1. 4H-SiC(0001) with 1 ML OH (one per top Si atom), reaction O-H* + WF6 → O-WF5* + HF (first ligand exchange), 0.98 nm² simulation cell: transition-state theory on rev-vdW-DF2//r2SCAN+rVV10 (remark: r2SCAN+rVV10 missed its lab check on barriers; a lower path may exist; on the hexagonally stacked one of this polytype's two terraces) log₁₀ of the rate of crossing the barrier from the gas, per free site, in s⁻¹, at p = 1 Torr and T = 100 °C -9.9, log₁₀ of the rate of crossing the barrier from the gas, per free site, in s⁻¹, at p = 1 Torr and T = 200 °C -7.9, log₁₀ of the rate of crossing the barrier from the gas, per free site, in s⁻¹, at p = 1 Torr and T = 300 °C -6.5, log₁₀ of the rate of crossing the barrier from the gas, per free site, in s⁻¹, at p = 1 Torr and T = 400 °C -5.5, common logarithm of the rate constant in s⁻¹ for the adsorbed reactant to cross the barrier at 100 °C -1.3, common logarithm of the rate constant in s⁻¹ for the adsorbed reactant to cross the barrier at 200 °C 1.2
2. the gas-phase protolysis WF6 + CH3C(O)OH → W(CH3C(O)O)F5 + HF: PW6B95-D3(BJ)//ωB97X-D3(BJ) (remark: the same calculation in ωB97M-V missed its lab check on transition metals' reaction enthalpies) ΔrH(298 K) 34.7 kJ/mol
3. gas-phase conversion of Ga(C2H5)2(NH2) to Ga(C2H5)(NH2)2 via protonolysis by NH3 with release of C2H6: ωB97X-D3(BJ) activation entropy ΔS‡ at 298 K and 1 bar for the singlet pathway from isolated reactants -143.3 J/(mol K), ZPE correction to the singlet barrier height measured from the isolated reactants -4.4 kJ/mol
4. beta-Ga2O3 (space group C2/m), Al on Ga's site next to Li on Ga's site, charge +1, spin 3/2, on the Ga site with 4 O at a mean 1.84 Å and the Ga site with 6 O at a mean 2.00 Å, about C1 symmetry, nucleus: Al with 6 O at 1.87 to 2.02 Å, part of the defect, 1.94 Å from the atom with the most spin: PBEsol on HSE06 geometries (remark: the ground state is unsure; the sign means little, as η is near 1) e²qQ/h of ²⁷Al 3.17 MHz